Simulation summary

At the DFT (PBE) level, SiB2O5 (C2) shows a volume per atom of 15 Å³ per atom.
According to DFT (PBE), hexagonal NdTaN₂ (neodymium tantalum nitride) (No. 194) has a K0 of 227 GPa.
At the DFT (PBE) level, Cs2NaSb (Cmcm) shows a formation energy of -0.4 eV atom⁻¹.
According to DFT (PBEsol), monoclinic KHgAu(CN)₃ (No. 12) has a calculated smallest direct band-gap energy Eg,dir of 2.73 eV.